DFT results

Compound, Symmetry, Case, observed, Functional, Result
V2Ga2C, P63/mmc, -, -, DFT-r2SCAN, density 6.43 g/cm^3; ΔE vs. competing phases -1 meV atom⁻¹; cohesive energy (E_coh) 4.99 eV per atom; D(EF) 0.51 per eV per atom
Ni₃₁Li₂O₃₂, P3̄m1, -, -, r²SCAN+U, density 6.60 g/cm^3; ΔE vs. competing phases 2 meV atom⁻¹
cubic double perovskite TaAlSr₂O₆, -, -, -, DFT-r2SCAN, density 6.74 g/cm^3; ΔE vs. competing phases -55 meV atom⁻¹; cohesive energy (E_coh) 6.59 eV per atom
MoAl₃O₆, R32, -, -, r²SCAN+U, density 4.88 g/cm^3; ΔE vs. competing phases 20 meV atom⁻¹
SnIn₂Ni₂, P3̄m1, -, -, DFT-r2SCAN, density 8.77 g/cm^3; ΔE vs. competing phases 46 meV atom⁻¹; cohesive energy (E_coh) 3.62 eV per atom; D(EF) 0.27 per eV per atom
Ga₃AsTe₃, R3m, -, -, r²SCAN+rVV10, density 5.58 g/cm^3; ΔE vs. competing phases 31 meV atom⁻¹; cohesive energy (E_coh) 3.18 eV per atom
Ti₆Hf₃BaC₆O₆, C2/m, -, -, DFT-r2SCAN, density 6.57 g/cm^3; cohesive energy (E_coh) 7.09 eV per atom; D(EF) 0.134 per eV per atom
ThCo₂PrLaSrO₈, P4bm, -, -, DFT-HSE06, density 7.08 g/cm^3
W₂ZrHf₂C₅, R3̄m, -, -, DFT-r2SCAN, density 12.63 g/cm^3; cohesive energy (E_coh) 7.93 eV per atom; D(EF) 0.025 per eV per atom
Re₃N, P6₃/mmc, -, -, DFT-r2SCAN, density 19.43 g/cm^3; cohesive energy (E_coh) 6.90 eV per atom; D(EF) 0.517 per eV per atom
NaBa₈Cu₃As₇O₃₂S, Pm, -, -, r²SCAN+U, density 4.38 g/cm^3; ΔE vs. competing phases 30 meV atom⁻¹
Ba2Sr2O(O2)3, P4/mmm, -, -, r²SCAN+rVV10, density 5.32 g/cm^3; ΔE vs. competing phases 52 meV atom⁻¹; cohesive energy (E_coh) 4.84 eV per atom
La₆NaO₉, R3̄m, -, -, DFT-r2SCAN, density 5.81 g/cm^3; ΔE vs. competing phases 68 meV atom⁻¹; cohesive energy (E_coh) 6.52 eV per atom; D(EF) 0.07 per eV per atom
Ga₄BeP₄Se, Pmn2₁, -, -, DFT-r2SCAN, density 4.14 g/cm^3; ΔE vs. competing phases 19 meV atom⁻¹; cohesive energy (E_coh) 3.71 eV per atom
Ti5Sn17Sb2O48, C2, -, -, r²SCANh, density 6.48 g/cm^3; ΔE vs. competing phases 39 meV atom⁻¹
NbSb₃O₈, P1̄, -, -, DFT-PBEsol, density 6.05 g/cm^3; ΔE vs. competing phases 3 meV atom⁻¹
As₁₈H₁₆S₂₂, P1̄, -, -, r²SCAN+rVV10, density 2.87 g/cm^3; ΔE vs. competing phases 31 meV atom⁻¹; cohesive energy (E_coh) 2.99 eV per atom
Cs₂As₃, Fddd, -, -, DFT-r2SCAN, density 4.02 g/cm^3; ΔE vs. competing phases -37 meV atom⁻¹; cohesive energy (E_coh) 2.58 eV per atom
Ru₂Ta, Immm, -, -, DFT-r2SCAN, density 14.12 g/cm^3; ΔE vs. competing phases 310 meV atom⁻¹; cohesive energy (E_coh) 6.87 eV per atom; D(EF) 1.29 per eV per atom
LiCoP, P-62m, -, -, r²SCAN+rVV10, density 4.75 g/cm^3; ΔE vs. competing phases 117 meV atom⁻¹; cohesive energy (E_coh) 3.93 eV per atom; D(EF) 0.42 per eV per atom
Ga₂Pt₃Si₄, Imm2, -, -, DFT-r2SCAN, density 9.47 g/cm^3; ΔE vs. competing phases -1 meV atom⁻¹; cohesive energy (E_coh) 5.14 eV per atom; D(EF) 0.20 per eV per atom
NaSbO2, Ccc2, -, -, DFT-r2SCAN, density 4.12 g/cm^3; cohesive energy (E_coh) 3.88 eV per atom
AlPd₄Ca, Cmmm, -, -, DFT-r2SCAN, density 7.76 g/cm^3; ΔE vs. competing phases 38 meV atom⁻¹; cohesive energy (E_coh) 4.41 eV per atom; D(EF) 0.37 per eV per atom
Sr₃₂O₃₁, P2/m, -, -, DFT-r2SCAN, density 4.95 g/cm^3; ΔE vs. competing phases 28 meV atom⁻¹; cohesive energy (E_coh) 5.21 eV per atom; D(EF) 0.05 per eV per atom
GaNi₃Si₅, C2/c, -, -, DFT-r2SCAN, density 5.42 g/cm^3; ΔE vs. competing phases -8 meV atom⁻¹; cohesive energy (E_coh) 4.84 eV per atom; D(EF) 0.17 per eV per atom
In₄Se₅S, C2/m, -, -, r²SCAN+rVV10, density 5.86 g/cm^3; ΔE vs. competing phases 65 meV atom⁻¹; cohesive energy (E_coh) 3.34 eV per atom
Rh₂Zn₃GeO₈, C2/m, -, -, DFT-r2SCAN, density 6.66 g/cm^3; ΔE vs. competing phases 0 meV atom⁻¹; cohesive energy (E_coh) 4.44 eV per atom
RuNi, Pmmn, -, -, DFT-r2SCAN, density 10.94 g/cm^3; ΔE vs. competing phases 113 meV atom⁻¹; cohesive energy (E_coh) 5.36 eV per atom; D(EF) 0.97 per eV per atom
SnCdAs₂, Pbam, -, "SnCdAs2 (chalcopyrite, I-42d): density = 5.72 g/cm³", r²SCAN+rVV10, density 5.59 g/cm^3; ΔE vs. competing phases 46 meV atom⁻¹; cohesive energy (E_coh) 2.86 eV per atom; D(EF) 0.00 per eV per atom
Y2Hf2Pb2C3, P-3m1, no spin, -, DFT-r2SCAN, density 9.81 g/cm^3; cohesive energy (E_coh) 6.16 eV per atom; D(EF) 0.286 per eV per atom
PtCo₃₅Y₁₂B₂₄, Cmmm, -, -, DFT-r2SCAN, density 7.62 g/cm^3; ΔE vs. competing phases 45 meV atom⁻¹; cohesive energy (E_coh) 5.54 eV per atom; D(EF) 0.26 per eV per atom
Pt2Si3, P63/mmc, -, -, DFT-r2SCAN, density 9.91 g/cm^3; ΔE vs. competing phases 17 meV atom⁻¹; cohesive energy (E_coh) 5.61 eV per atom; D(EF) 0.24 per eV per atom